Calculated properties

Compound; Space group; System; Functional; Remark; Result; measured
C₇Ta₆Zr; R-3m, #166; +0.75% (0001) biaxial strain; PBEsol; -; "lattice constant a 3.183 Å; lattice constant c 53.93 Å; density 13.27 g/cm³; mean distance to the nearest neighbour 2.234 Å; shortest distance from C to its first shell of neighbours 2.223 Å; longest distance from C to its first shell of neighbours 2.308 Å"; -
rutile O₂Ti; P4₂/mnm, #136; -3% (110) biaxial strain; LDA; without LO-TO splitting; highest zone-center phonon 889 cm-1; unstrained O2Ti (rutile, P42/mnm): highest zone-centre phonon 826 cm⁻¹ (Raman-active B2g mode)